{"formula": "single W adatom on the Cu(111) surface alloy with 25 at.% Ag in the outermost layer", "xc": "r2SCAN+rVV10", "remark": "the added element's arrangement is assumed", "energy change for site exchange with a surface atom [eV]": -1.421}
{"formula": "Zn/Au(100) (single adatom)", "xc": "r2SCAN+rVV10", "energy change for site exchange with a surface atom [eV]": 0.218}